polar orthorhombic (Pca21) ZrO$_{2}$ with Er on 6.25% of the cation sites and compensating vacancies on 1.56% of the O sites, stress-free, one quasi-random Zr30Er2O63 cell | DFT-LDA | mean static permittivity (at fixed strain) 24.9 | static permittivity along the long axis a (at fixed strain) 21.0 | static permittivity along b (at fixed strain) 26.2 | static permittivity along the polar axis c (at fixed strain) 27.5
the reaction Al(EtCp)I2* → AlI2* + (EtCp)* on Al/Co-terminated CoAl(110) | harmonic transition-state theory on optB88-vdW//rev-vdW-DF2 (remark: the same calculation in rev-vdW-DF2 missed its lab check on barriers; a bond is so stretched that an adsorbate may be little more than its pieces; the program warned about an electronic state; the barrier may be far too high, as the path may not begin at the reactant's lowest pose) | log10 of the forward rate constant in s⁻¹ (200 °C) -0.9 | log10 of the forward rate constant in s⁻¹ (300 °C) 1.7 | log10 of the forward rate constant in s⁻¹ (400 °C) 3.5 | log10 of the backward rate constant in s⁻¹ (300 °C, per site at unit coverages) 1.6
gaseous ZrF2(NMe2)2, name: bis(dimethylamido)difluorozirconium | ωB97X-D3(BJ) | zero-point energy 4.568 eV
surface reaction CH$_{3}$CCHCCH$_{3}$_ads → CH$_{3}$CCHCCH$_{2}$_ads + H_ads on CoSi(100), Co/Si termination | r²SCAN+rVV10//rev-vdW-DF2 (remark: not checked against measurements; the slab's lower magnetic state isn't used) | reaction energy (each species adsorbed separately) -0.31 eV